Q: What does r²SCAN give for the (121) surface of MnCo2B (Pnma)?
A: The surface energy is 2.76 J/m2.

Q: What does r²SCAN give for MnP-type rhodium monogermanide (111)?
A: The surface energy is 1.56 J/m2.

Q: What does r²SCAN give for TlAgMg₂₃Cd₇O₃₂ (110) (Cm, #8)?
A: The surface energy is 1.25 J/m2.

Task: estimate the r²SCAN result for InGa₇O₁₂ (110) (P1̄, #2).
Answer: surface energy 0.61 J/m2

Q: What does r²SCAN give for the (001) surface of KMo2O5 (Pnma)?
A: The surface energy is 0.20 J/m2.

Task: estimate the r2SCAN+rVV10 result for the (331) surface of Pt6CuTe (Fm-3m).
Answer: surface energy 1.30 J/m2

Task: estimate the r²SCAN result for Sr₃AgAsO₆ (101̄0) (R3̄c, #167).
Answer: surface energy 1.03 J/m2

Task: estimate the r²SCAN result for Mn₂Ni₃Si (112̄2) (P6₃/mmc, #194).
Answer: surface energy 2.19 J/m2

Task: estimate the r²SCAN result for Mg₃CdO₄ (210) (Pmn2₁, #31).
Answer: surface energy 1.31 J/m2

Q: What does r²SCAN give for the (011̄2) surface plane of potassium dithorium phosphate (KTh₂(PO₄)₃) (R3̄c, #167) (remark: may be polar)?
A: The surface energy is 0.90 J/m2.

Q: What does r²SCAN give for K₁₅Ga₇Al₈O₂₈(NH₂)F₃ (001) (P1, #1) (remark: may be polar)?
A: The surface energy is 0.80 J/m2.

Task: estimate the r²SCAN result for the (13-1) surface of Lu5Pd4Zr10N20 (C2/m).
Answer: surface energy 1.55 J/m2

Task: estimate the r²SCAN result for ZrInAl₂ (221) (P4/mmm, #123).
Answer: surface energy 1.02 J/m2

Q: What does r²SCAN give for Zr₄BN (010) (Cmmm, #65)?
A: The surface energy is 1.95 J/m2.

Q: What does r²SCAN give for CsThIr₄Si₄ (001) (P4/mmm, #123)?
A: The surface energy is 0.35 J/m2.

Q: What does r²SCAN give for MgAs₂O₆ (101̄2) (P3̄1m, #162)?
A: The surface energy is 0.92 J/m2.

Task: estimate the r2SCAN+rVV10 result for Rb₂ZnSe₂ (011) (Ibam, #72).
Answer: surface energy 0.40 J/m2

Q: What does r²SCAN give for AcRuGe₃ (210) (Pm3̄n, #223)?
A: The surface energy is 0.99 J/m2.

Task: estimate the r²SCAN result for InAl₂P₃ (310) (Cmc2₁, #36).
Answer: surface energy 0.82 J/m2

Q: What does r²SCAN give for Ni₃Cd₂Al₂ (001) (I4/mmm, #139) (spin polarization neglected)?
A: The surface energy is 0.74 J/m2.

Task: estimate the r2SCAN+U result for the (001) surface plane of iron(III) arsenate (FeAsO₄) (P1̄, #2).
Answer: surface energy 0.32 J/m2

Q: What does r²SCAN give for the (110) surface of HfMo2N4 (Pnnm)?
A: The surface energy is 2.28 J/m2.

Task: estimate the r²SCAN result for the (221) surface plane of NKN (KNaNb₂O₆) (P4mm, #99).
Answer: surface energy 1.06 J/m2

Task: estimate the PBEsol result for La₂Cu₃O₆ (010) (Cmmm, #65).
Answer: surface energy 0.30 J/m2